rhombohedral Cs3F6Ga (R-3); DFT-PBEsol (remark: without LO-TO splitting); maximum zone-center phonon frequency (no LO-TO splitting) 502 cm⁻¹
tetragonal Ni4Pd3Pt (I4/mmm); EAM (force field) (remark: without LO-TO splitting); maximum zone-center phonon frequency (no LO-TO splitting) 256 cm⁻¹
tetragonal CaGa4Ti2 (I4/mmm); DFT-PBEsol (remark: without LO-TO splitting); maximum zone-center phonon frequency (no LO-TO splitting) 272 cm⁻¹
Sc3Ru2Al (P4/mmm); DFT-PBEsol (remark: without LO-TO splitting); maximum zone-center phonon frequency (no LO-TO splitting) 329 cm⁻¹
monoclinic B2IrNi3 (C2/m); DFT-PBEsol (remark: without LO-TO splitting); maximum zone-center phonon frequency (no LO-TO splitting) 579 cm⁻¹
orthorhombic CuNiY (Pmma); DFT-PBEsol (remark: without LO-TO splitting); maximum zone-center phonon frequency (no LO-TO splitting) 265 cm⁻¹
monoclinic Pt5Sn (C2/m); DFT-PBEsol (remark: without LO-TO splitting); maximum zone-center phonon frequency (no LO-TO splitting) 185 cm⁻¹
monoclinic Fe5Sn (C2/m); PET-OMat-S (machine-learned potential) (remark: without LO-TO splitting); maximum zone-center phonon frequency (no LO-TO splitting) 309 cm⁻¹
tetragonal CuGa2LaMg (I-4m2); DFT-PBEsol (remark: without LO-TO splitting); maximum zone-center phonon frequency (no LO-TO splitting) 282 cm⁻¹
cubic AlMnPtRh (F-43m); DFT-PBEsol (remark: without LO-TO splitting); maximum zone-center phonon frequency (no LO-TO splitting) 289 cm⁻¹
orthorhombic NbTe5 (Cmcm); rVV10 (remark: without LO-TO splitting); maximum zone-center phonon frequency (no LO-TO splitting) 226 cm⁻¹
tetragonal AgTi2Zr3 (P4/mmm); EAM (force field) (remark: without LO-TO splitting); maximum zone-center phonon frequency (no LO-TO splitting) 245 cm⁻¹